When a neutral N vacancy in La2MoN6W (space group Pc) (μ_N at the N-rich limit) is calculated with r2SCAN, the formation enthalpy is 1.1 eV. When Ta3Pd6Hg2 (space group Pmmn) is calculated with r2SCAN+rVV10, the mean atomic volume is 17 Å³/atom. We ran r2SCAN on BiO5Re (space group P212121) and found that its total magnetic moment per atom is 0.0 μB/atom. We ran r2SCAN+rVV10 on the (213) surface of Th2CAs (space group I-42d) and found that its surface energy σ is 1.5 J/m^2. When I10IrTb6 (space group P-1) is calculated with r2SCAN+rVV10 (remark: 4f moments left out; the magnetic order is undecided), the total magnetic moment per atom is 0.1 μB/atom. We ran r2SCAN+rVV10 on the (001) surface of Cs4Na3CaSbTe3 (space group P4/nmm) and found that its depth of the conduction band minimum below the vacuum level in semilocal DFT is 0.53 eV and its depth of the valence band maximum below the vacuum level in semilocal DFT is 2.67 eV. When the MgRh2Sn2(0001) surface (space group P-3m1) is calculated with RPBE, the adsorption energy of CO calculated with the RPBE functional is -1.11 eV. We ran r2SCAN on Ga17N18Zn (space group Cm) and found that its mean atomic volume is 11 Å³/atom. When Mg2Se8Sn3 (space group P4332) is calculated with HSE06, the theoretical band gap is 1.2 eV. When the Al2BaIr4Zr2(001) surface (space group P4/nmm) is calculated with r2SCAN, the surface energy σ is 0.2 J/m^2. We ran r2SCAN on K2PdSb2 (space group Cmcm) and found that its total magnetic moment per atom is 0.0 μB/atom. When Na2TiN2 (space group Ibam) is calculated with r2SCAN, the crystal density is 2.76 g/cm3, the energy relative to the most stable decomposition products is 29 meV atom⁻¹ and the cohesion energy is 4.18 eV per atom. When AuIn2KS3Se (space group P3m1) (elements: Au and K) is calculated with r2SCAN+rVV10, the lowest Au–K antisite pair formation energy is 0.78 eV. We ran r2SCAN on the Bi8Ni4Pb4Tl(102) surface (space group Pm) (NM calculation) and found that its surface energy σ is 0.1 J/m^2. When C2I2O2Os (space group Pbca) is calculated with r2SCAN, the formation enthalpy is -0.6 eV per atom. When In6Ni12TaTe12 (space group P-1) is calculated with r2SCAN+rVV10, the formation enthalpy is -0.2 eV per atom. When B2InKN2 (space group P63/mmc) is calculated with r2SCAN, the total magnetic moment per atom is 0.0 μB/atom. When the Ga4IrSr(211) surface (space group Pmma) is calculated with r2SCAN, the WF is 3.8 eV. When CaCo4Cu3O12 (space group Im-3) is calculated with r2SCAN (remark: the crystal is unstable), the O2 release energy is -0.38 eV per molecule. We ran r2SCAN on Mg5Mo6O15 (space group I-4m2) and found that its crystal density is 5.55 g/cm3, its energy relative to the most stable decomposition products is 96 meV atom⁻¹ and its cohesion energy is 5.58 eV per atom. We ran r2SCAN on Li4MgN2 (space group C2/m) and found that its formation enthalpy is -0.6 eV per atom. We ran r2SCAN on Be2C2Si (space group P42/nmc) and found that its theoretical smallest direct gap is 1.44 eV. We ran RPBE on the Au6Cd12Hg2Pd5Rh2(010) surface (space group Cmmm) and found that its oxygen adsorption energy calculated with the RPBE functional is 2.65 eV, its adsorption energy of OOH calculated with the RPBE functional is 4.12 eV and its RPBE adsorption energy of O relative to that of OOH is -1.47 eV. When the ZrCuSiAs-type AsLaOZn(102) surface (space group P4/nmm) is calculated with r2SCAN, the surface energy σ is 0.7 J/m^2. When MgMnMo3O8 (space group P63mc) is calculated with r2SCAN+U, the theoretical smallest direct gap is 2.18 eV. When CoAlGe (space group Pnma) is calculated with r2SCAN, the incompressibility is 137 GPa. When Ge7Se3 (space group Amm2) is calculated with HSE06, the theoretical band gap is 0.0 eV. We ran r2SCAN on Fe2MnNb2Si (space group Cmcm) and found that its average energy of a set of vacancies is 2.83 eV. When AgBiOTe (space group P4/nmm) is calculated with HSE06, the mean atomic volume is 21 Å³/atom. When BrK3O (space group Pnma) (NM calculation) is calculated with r2SCAN+rVV10, the crystal density is 2.62 g/cm3 and the cohesion energy is 2.93 eV per atom. When Ge2Rh (space group Cmcm) is calculated with r2SCAN, the crystal density is 8.36 g/cm3, the energy relative to the most stable decomposition products is 316 meV atom⁻¹, the cohesion energy is 4.46 eV per atom and the DOS(E_F) is 0.40 per eV per atom. We ran r2SCAN on Ir2Mo (space group Pnma) and found that its crystal density is 18.30 g/cm3, its energy relative to the most stable decomposition products is -8 meV atom⁻¹, its cohesion energy is 6.99 eV per atom and its DOS(E_F) is 0.39 per eV per atom.